At the r2SCAN meta-GGA level, LaY2Rh3C6 [C2] shows a density of 6.921 g/cm³, a mean NN distance of 1.871 Å, a cell parameter a of 8.654 Å, a b lattice parameter of 6.578 Å, a lattice parameter c of 5.903 Å and a β (conventional cell) of 95.09 deg.
At the r2SCAN meta-GGA level, rhombohedral CsAgBr2 [R-3m, no. 166] (remark: without LO-TO splitting) shows a highest optical phonon frequency at Γ of 118 cm⁻¹.
At the r2SCAN meta-GGA level, rhombohedral PbSnS2 [R-3m, no. 166] shows a lowest zone-center optical phonon frequency (negative if imaginary) of -54.74 cm⁻¹.
According to DFT (PBEsol), tetragonal Sr2SbBr [P4/mmm, no. 123] has a V/N of 34.5 Å^3/atom.
According to DFT (PBEsol), tetragonal HfNb3N4 [I4/mmm, no. 139] has an enthalpy of formation of -1.34 eV per atom.
According to RPA@r2SCAN, MgAgAs-type ScAuSn has an enthalpy of formation of -0.79 eV per atom.
At the GAM level, rhombohedral Ga7P3As4 [R3m, no. 160] (remark: doubtful: it includes the strain energy of another functional's geometry) shows an enthalpy of formation of -0.29 eV per atom.
According to DFT (PBEsol), monoclinic InB3N4 [Cm, no. 8] (remark: without LO-TO splitting) has a highest optical phonon frequency at Γ of 1218 cm⁻¹.
According to HSE06 hybrid DFT, ScAu2AgGa2 [P-3m1] has an electronic density of states near the Fermi level (within about 0.2 eV) of 0.398 states/eV per atom.
According to optB88-vdW, tetragonal BaAg2PtAu [I4mm, no. 107] has an electronic density of states near the Fermi level (within about 0.2 eV) of 0.344 states/eV per atom.
According to r2SCAN+SOC, Hf2TlN [P63/mmc] has an enthalpy of formation of -1.02 eV per atom.
At the HSE06 hybrid DFT level, orthorhombic Pb3CdSSe3 [Imm2, no. 44] (-0.5% isotropic strain within the (001) plane) shows a calculated E_gap of 1.30 eV.